Calculated properties

Crystal & Space group & System & Method & Remark & Surface formation energy [J m-2] \\
\hline
Ta$_{8}$Rh$_{7}$ScSr$_{16}$O$_{48}$ & No. 87 & (001) surface & r²SCAN & - & 1.38 \\
Zr$_{2}$ScSi$_{2}$ & No. 127 & (001) surface & r²SCAN & - & 2.09 \\
cadmium monosulfide & No. 186 & (11$\bar{2}$2) surface & r2SCAN+rVV10 & - & 0.65 \\
Zr$_{2}$Ge & No. 189 & (21$\bar{3}$1) surface & r²SCAN & - & 1.94 \\
SnHf$_{8}$Cr$_{8}$Ag$_{7}$S$_{32}$ & No. 42 & (101) surface & r²SCAN & - & 0.55 \\
LiNiSb2 & P-3m1 & (10-11) surface, no spin & r²SCAN & - & 0.70 \\
PtCoTi & No. 107 & (110) surface & r²SCAN & - & 1.87 \\
Mn$_{4}$Sc$_{3}$LuSi$_{4}$ & No. 6 & (102) surface & r²SCAN & - & 1.76 \\
Ti$_{2}$Si & No. 140 & (312) surface & GGA-PBEsol & - & 2.43 \\
trinickel boride & No. 62 & (201) surface, no spin & r²SCAN & - & 2.58 \\
Pd$_{2}$YSi$_{2}$ & No. 139 & (103) surface & r²SCAN & - & 1.37 \\
W$_{8}$SrBa$_{7}$N$_{24}$ & No. 1 & (100) surface & r²SCAN & may be polar & 0.77 \\
Tl2ZnSnSe4(110) surface & I-42m & - & r²SCAN & - & 0.15 \\
ZnKAs & No. 194 & (11$\bar{2}$4) surface & r2SCAN+rVV10 & - & 0.59 \\
tetragonal Nb$_{3}$Si & - & (110) surface & r²SCAN & - & 2.19 \\
MnCu$_{2}$Te$_{2}$ & No. 216 & (100) surface & r²SCAN & - & 0.40 \\
Pd$_{2}$BiTe$_{2}$ & No. 194 & (0001) surface & r2SCAN+rVV10 & - & 0.33 \\
MoZr$_{15}$O$_{32}$ & No. 1 & (012) surface & r²SCAN & may be polar & 1.28 \\
MgCu$_{2}$SiTe$_{3}$Se & No. 8 & (001) surface & r2SCAN+rVV10 & - & 0.45 \\
InAu$_{14}$Mg & No. 38 & (010) surface & r²SCAN & - & 0.89 \\
Li2C2O4 & P21/c & (10-1) surface & r²SCAN & - & 0.29 \\
ZnCaSi & No. 187 & (10$\bar{1}$2) surface & r²SCAN & - & 1.05 \\
CdK$_{4}$As$_{2}$ & No. 166 & (10$\bar{1}$7) surface & r2SCAN+rVV10 & - & 0.32 \\
AlSbI6 & P21/m & (30-2) surface & r2SCAN+rVV10 & - & 0.09 \\